| crystal | symmetry | case | theory | remark | result |
|---|---|---|---|---|---|
| conversion of adsorbed BH<sub>3</sub> to adsorbed BH<sub>2</sub> plus adsorbed hydrogen on Ru(0001) covered beforehand by 1.3 hfac per nm² | - | 1.59 nm² cell, hfac: hexafluoroacetylacetonate | harmonic transition-state theory on r²SCAN+rVV10//rev-vdW-DF2 | the same calculation in rev-vdW-DF2 missed its lab check on clean surfaces' barriers; any barrier to entering the layer is left out | log10(s<sub>r</sub>) at 300 °C, with s<sub>r</sub> the reactive sticking coefficient without blocking by the layer 0.0 |
| conversion of adsorbed Hf(NH<sub>3</sub>)Br<sub>4</sub> to adsorbed Hf(HBr)(NH<sub>2</sub>)Br<sub>3</sub> on the Hf/N-terminated HfN(100) surface | - | - | harmonic transition-state theory on optB88-vdW//rev-vdW-DF2 | the same calculation in rev-vdW-DF2 missed its lab check on barriers | log10 of the forward rate constant in s⁻¹ at 200 °C -2.8; log10 of the forward rate constant in s⁻¹ at 300 °C 0.0; log10 of the forward rate constant in s⁻¹ at 400 °C 1.9; lg(k<sub>rev</sub>/s⁻¹) at 300 °C 11.7 |
| rutile SnO<sub>2</sub> | - | oxygen-site sulfur (S<sub>O</sub>), isotropic average, with 1e20 neutral defects per cm³ | PBEsol (partly with r²SCAN force constants) + T-matrix and Boltzmann transport | the same calculation in r2SCAN missed its lab check | lattice thermal conductivity κ<sub>L</sub> at 200 K 44.2 W/m·K; lattice thermal conductivity κ<sub>L</sub> at 400 K 22.3 W/m·K; lattice thermal conductivity κ<sub>L</sub> at 600 K 14.9 W/m·K |
| solid Fe(C7H3N2)(C5H5) (C7H3N2 has SMILES N#CC1=CC=CC1=C=[N-]) | - | molecular crystal, space group P21/m, Z = 2 in the primitive cell | r²SCAN+rVV10//rev-vdW-DF2 | the same calculation in rev-vdW-DF2 missed its lab check on differences between like compounds | sublimation energy excluding zero-point and thermal contributions 126.7 kJ/mol; heat of sublimation at 298 K 121.0 kJ/mol |
| cubic Y<sub>2</sub>O<sub>3</sub> | Ia-3 | vacancy–hafnium defect pair (V<sub>O</sub>–Hf<sub>Y</sub>), lowest-energy configuration for each charge state | HSE06 hybrid DFT | the supercell may bias an open shell's anisotropy; not checked against measurements | (+1/0) charge transition level above the VBM at -1.5% hydrostatic volume change 5.089 eV; (+1/0) charge transition level above the VBM at +1.5% hydrostatic volume change 5.044 eV; (+1/0) transition level above the valence band maximum under -2% biaxial (001) in-plane strain, for the lowest-energy orientation 5.056 eV; (+1/0) transition level above the valence band maximum under +2% biaxial (001) in-plane strain, for the lowest-energy orientation 4.994 eV; Fermi level above E<sub>V</sub> at which the stable charge state changes between +1 and 0, for the lowest-energy defect orientation at -1% strain under uniaxial stress along [110] 5.062 eV; Fermi level above E<sub>V</sub> at which the stable charge state changes between +1 and 0, for the lowest-energy defect orientation at +1% strain under uniaxial stress along [110] 5.051 eV |
| diamond cubic Si | - | oxygen–fluorine defect pair (O<sub>i</sub>–F<sub>i</sub>), M<sub>tot</sub> = 1 μ_B at q = 0, M<sub>tot</sub> = 0 μ_B at q = -1, metastable state at q = 0 | DD-r²SCAN | one charge is never the lowest (negative U) | E(0/−) - E<sub>VBM</sub> 0.27 eV; E<sub>CBM</sub> - E(0/−) 0.88 eV |
| amorphous Ga-Zn oxide (Ga:Zn = 2:1) | - | H atom (neighbours Ga at 1.55 Å (which has 3 O); nearest O at 2.54 and 2.67 Å) at interstitial H (charge -1; as H on metal; nearest metals Ga at 1.5 Å, Zn at 2.4 Å, Ga at 2.5 Å, Ga at 2.9 Å and Ga at 3.3 Å) | r2SCAN meta-GGA | such values missed their lab check, which had only other elements; a learned potential made the glass; usually not the lowest form at this charge | ²H NMR quadrupolar coupling parameter C_Q 0.079 MHz; asymmetry η<sub>Q</sub> of the quadrupole coupling tensor 0.04 |
| clean Cu(100) single-crystal surface | - | ordered monolayer of the sulfonic acid C6H6O3S (R-SO3H → RSO3* + ½ H2, R = phenyl), 2-molecule cell, 5.26 molecules/nm² | r²SCAN+rVV10 on rev-vdW-DF2 geometries | not checked against measurements | monolayer formation energy per molecule from the uncoated substrate and the vapor (negative values favorable) -1.81 eV; WF of the uncoated surface 4.66 eV |
| W(CO)<sub>6</sub> on bare wurtzite-structured ZnO(10-10) | - | adsorbed as the whole molecule, 0.75 per square nanometre | r²SCAN+rVV10 | not checked against measurements | adsorption energy (negative if bound) -1.55 eV |
| pre-reaction complex of the gas-phase protolysis In(CH₃)₃ + (CH₃)₂NNH₂ → In(CH₃N(CH₃)NH)(CH₃)₂ + CH₄ | - | spin singlet | ωB97X-D3(BJ) | - | entropy relative to the separated reactants at 298 K and 1 bar -182.8 J/(mol K); total Hirshfeld charge of the reactant 1 fragment -0.24 e |
| MgO | Fm-3m | Ga on Mg's site next to N on O's site, charge -1, spin 1/2, about C4v symmetry, nucleus: Mg with 6 O at 2.02 to 2.11 Å, 4.24 Å from the atom with the most spin, mean of 4 alike | PBEsol on HSE06 geometries | this charge is never the stable one; the isotropic part lacks core polarization | isotropic HFCC of magnesium-25 -8.49 MHz; anisotropic ²⁵Mg hyperfine coupling constant b (A∥ = a + 2b) -0.21 MHz |
| additional niobium atom in the amorphous TaC matrix | - | geometry-optimized from the largest cavities, site average | r2SCAN meta-GGA | not checked against measurements; a learned potential made the glass; an estimate, as the glass settled further at some sites; the glass settled further at some sites | heat of solution relative to bulk Nb -1.36 eV |
| bare rutile TiO2(110) | - | ordered monolayer of the phosphonic acid C2H7O3P (R-PO(OH)2 → RPO3H* + H*, R = ethyl, H* on a surface anion) | rev-vdW-DF2 | this kind of calculation missed its lab check; sensitive to the slab's thickness; at one density or more, not every molecule is bonded to the surface; at one density or more, a proton has passed between the heads, so the equation gives their average form; at one density or more, protons moved, so the layer isn't quite the equation's product | optimal packing density among 2.61, 3.49 and 5.23 (lowest energy per molecule) 2.61 molecules/nm² |
| polar orthorhombic (Pca21) ZrO2 with N on 3.12% of the anion sites and Cl on 3.12% of the anion sites | - | stress-free, Zr32O60N2Cl2 cell, uniform polarization reversal through the tetragonal structure | DFT-LDA | not checked against measurements | ferroelectric switching barrier 67.8 meV per formula unit; reaction energy of polarization switching, E<sub>final</sub> − E<sub>initial</sub>, without dopant rearrangement 8.2 meV per formula unit; spontaneous polarization P<sub>s</sub> (half the switched charge along c) 54.1 μC cm⁻² |
| reaction Co(EtCp)2(g) + AlH(CH3)2(g) → CoAl(s) + 2 cyclo[C(CHCH3)CHCHCHCH](g) + 1/2 H2(g) + 2 CH4(g) | - | - | RPBE//rev-vdW-DF2 | this method missed its lab check, putting depositions too far uphill | E<sub>elec</sub>(products) − E<sub>elec</sub>(reactants) -1.43 eV; reaction free energy at 200 °C with each gas at 1 bar -2.95 eV; reaction free energy at 300 °C with each gas at 1 bar -3.24 eV; reaction free energy at 400 °C with each gas at 1 bar -3.54 eV |
| zinc-blende GaAs | F-43m | vacancy–gallium defect pair (V<sub>As</sub>–Ga<sub>As</sub>), M<sub>tot</sub> = 1 μ_B at q = -2, M<sub>tot</sub> = 0 μ_B at q = -3, metastable state at q = -2 | r2SCAN meta-GGA | one charge is never the lowest (negative U); the same atoms are lower as another defect; such values missed their lab check | Franck–Condon shift d<sub>FC</sub> in charge state -2, from the geometry of charge state -3 0.12 eV; Huang–Rhys S of the final charge state -2 after a vertical transition at the geometry of charge state -3 9.2; effective harmonic phonon energy of the q = -2 potential energy curve in the -2/-3 configuration coordinate diagram 12 meV; Franck–Condon shift d<sub>FC</sub> in charge state -3, from the geometry of charge state -2 0.16 eV; Huang–Rhys S of the final charge state -3 after a vertical transition at the geometry of charge state -2 11; effective harmonic phonon energy of the q = -3 potential energy curve in the -2/-3 configuration coordinate diagram 14 meV |
| amorphous In-Ga-Zn oxide (In:Ga:Zn = 1:1:2) | - | O atom (neighbours Ga at 1.82 Å (which has 4 O), Zn at 1.93 Å (4 O), Ga at 1.93 Å (4 O); 2.91 Å from the defect) at an O vacancy (charge 0; the missing O was bonded to 2 In and 1 Ga; nearest metals Ga at 1.5 Å, In at 1.7 Å, In at 2.2 Å, Ga at 3.3 Å and Ga at 3.5 Å), 1 eV broadening, energy scale calibrated to ZnO's measured peak | r²SCAN with half a core hole | such values missed their lab check; a learned potential made the glass | rising-edge energy at 0.25 Mb in the O K-edge absorption spectrum 532.20 eV; O K-edge XAS centroid (528–548 eV) 539.14 eV; location of the 1st of 2 maxima in the O K-edge absorption cross-section 536.6 eV; O K-edge absorption peak energy (2nd of 2 peaks) 541.8 eV |
| bare Re(0001) | - | ordered monolayer of the thiol C8H18S (R-SH → RS* + ½ H2, R = octyl), 5.08 molecules per nm², 1 per cell | BEEF-vdW on rev-vdW-DF2 geometries | this kind of calculation missed its lab check; such changes were mostly too negative | Φ<sub>coated</sub> − Φ<sub>uncoated</sub> -1.58 eV |
| acetic acid adsorbed on GaN(10-10), with one NH2 on each top Ga and one H on each top N | - | adsorbed as the whole molecule, 1.01 per square nanometre | r²SCAN+rVV10 | at best metastable, as a reacted form is lower in r2SCAN+rVV10 | adsorbate net charge from Bader analysis -0.13 e; adsorption-induced change in vacuum level, ΔE<sub>vac</sub> 0.10 eV |
| gaseous Ga(NH2)(NHtBu)2 | - | name: amidobis(tert-butylamido)gallium | r²SCAN-D4//ωB97X-D3(BJ) | not checked against measurements | AIE 7.34 eV |
| surface reaction CHCHN(a) → HCN(a) + CH(a) on NiSi(010) terminated by both Ni and Si atoms (cell with b < a < c) | - | - | harmonic transition-state theory on rev-vdW-DF2 | this method missed its lab check on barriers; the barrier may be too low, as DFT didn't follow the whole path | log10 of the forward rate constant in s⁻¹ at 200 °C 0.1; log10 of the forward rate constant in s⁻¹ at 300 °C 2.4; log10 of the forward rate constant in s⁻¹ at 400 °C 4.0; 300 °C reverse rate constant per site at unit coverages, log10(k/s⁻¹) 3.2 |
| amorphous phase of InGaZnO<sub>4</sub> (270 K/ps quench) | - | In atom (neighbours O at 2.06, 2.08, 2.12, 2.22, 2.41 and 2.44 Å; nearest metal Zn at 2.99 Å; 5.47 Å from the defect) at an O vacancy holding one H (charge 0; as H on metal; the missing O was bonded to 1 In, 1 Ga and 1 Zn; nearest metals Ga at 1.3 Å, Zn at 2.2 Å, In at 2.3 Å, In at 3.1 Å and Ga at 3.5 Å) | LAK on r²SCAN geometries | a learned potential made the glass; it may ionize in a larger cell; this form is never the stable one in HSE06 | s-orbital spin population in the atom's PAW sphere 0.002 electrons; p-orbital spin population in the atom's PAW sphere 0.000 electrons; d component of the site-projected spin magnetisation (PAW sphere) 0.000 electrons |
| amorphous In-Ga oxide (In:Ga = 2:1) | - | O atom (neighbours Ga at 1.88 Å (which has 5 O), Ga at 1.91 Å (5 O), In at 2.20 Å (6 O), In at 2.46 Å (6 O)), defect-free, quenched sample 7, 1 eV broadening, energy scale calibrated to ZnO's measured peak | r²SCAN with half a core hole | such values missed their lab check; a learned potential made the glass | rising-edge energy at 0.25 Mb in the O K-edge absorption spectrum 532.43 eV; O K-edge XAS centroid (528–548 eV) 539.25 eV; location of the 1st of 3 maxima in the O K-edge absorption cross-section 534.4 eV; O K-edge absorption peak energy (2nd of 3 peaks) 539.1 eV; E<sub>peak</sub> (O K-edge absorption, peak 3 of 3) 542.1 eV |
| bare bixbyite In2O3(111) | - | etch step Br2(g) → Br (on 1 O) + Br (on 2 In) (Br2 breaking its Br-Br bond), 1.78 nm² cell | r²SCAN+rVV10 | - | shift in the cell's outward dipole moment in the adsorbed-product state, referenced to the surface before the step -0.10 e Å |
| CuAu-I ordered InGaAs2 | P-4m2 | Be on Ga's site, In and Ga in alternate (001) planes (the real alloy is mostly random), charge -1, atom: Ga with 4 As at 2.47 to 2.49 Å, 4.1 Å from the defect | r2SCAN meta-GGA | - | ground-state Bader charge of Ga 0.68 e; change in Ga Bader charge relative to the perfect crystal 0.00 e |
| one additional B atom incorporated in an amorphous Ti<sub>35</sub>Al<sub>15</sub>N<sub>50</sub> matrix | - | in one cell, at the most stable site, with nearby atoms N 1.44, N 1.46, N 1.53, Ti 2.39, Al 2.41 Å away, without zero-point energy | RPBE on rescaled r²SCAN geometries | not checked against measurements; the glass itself settled at a site, which makes this unsure; a most stable site has a host atom moved to another place, and a lower one may have been missed; a learned potential made the glass | per-atom solution energy at the ground-state site, relative to α-rhombohedral boron -0.92 eV |
| amorphous Ga-Zn-O with Ga:Zn = 1:5 | - | Zn atom (bonded to 4 O; 3.65 Å from the defect) at an O vacancy holding two H (charge 0; as two H on metals; the missing O was bonded to 1 Ga and 3 Zn; nearest metals Ga at 1.8 Å, Zn at 2.0 Å, Zn at 2.7 Å, Zn at 2.8 Å and Zn at 3.1 Å) | HSE06 on r²SCAN geometries | such values missed their lab check; a learned potential made the glass; the sign means little, as η is near 1 | ⁶⁷Zn NMR quadrupolar coupling parameter C_Q 17.5 MHz |
| orthorhombic (Pca2_1) ZrO<sub>2</sub>(001) ferroelectric capacitor with Ta(110) electrodes at zero bias | - | film thickness 8 cation planes, BCC Ta electrodes strained to the film, sharp interfaces, single domain, cubic fluorite reference for P | TASK on r²SCAN+rVV10 geometries | not checked against measurements | electric field in the film perpendicular to the interfaces (positive in the polarisation direction) 3.0 MV/cm |
| CoSi2 | Fm-3m | O migration by the interstitial mechanism, under 1 bar each of H2O and H2, as if the solution stayed dilute and no compound formed | PBEsol + harmonic transition-state theory on rescaled r²SCAN geometries and vibrations | not checked against measurements; one saddle of the network is mostly a move of host atoms, with an assumed prefactor; one hop wasn't confirmed by a DFT saddle, so a barrier may be higher | base-10 logarithm of the permeability in atoms per meter per second at 100 °C -12.2; base-10 logarithm of the permeability in atoms per meter per second at 400 °C 2.5; base-10 logarithm of the permeability in atoms per meter per second at 800 °C 9.5 |
| reaction RhCl₃* + Si* → RhCl₂* + SiCl* on Rh(111) precovered with 9.9 Si per nm² | - | in-plane cell area 1.01 nm² | optB88-vdW//rev-vdW-DF2 | the same calculation in rev-vdW-DF2 missed its lab check on clean surfaces' barriers; a bond is so stretched that an adsorbate may be little more than its pieces; it may split as it lands | activation energy relative to the separately adsorbed reactants 0.56 eV |
| diffusion of the interstitial C in bulk tetragonal MoSi2 | - | - | rev-vdW-DF2 | the same calculation in r2SCAN missed its lab check | migration activation energy 0.38 eV |
| In-Ga-Zn oxide (amorphous, 5:1:3 metal atomic ratio) | - | O atom (bonded to 3 In and 1 Zn at 2.00 to 2.23 Å), quenched sample no. 6, free of defects | r2SCAN meta-GGA | such values missed their lab check; a learned potential made the glass; the sign means little, as η is near 1 | ¹⁷O QCC (C_Q) -1.44 MHz; asymmetry η<sub>Q</sub> of the quadrupole coupling tensor 0.96 |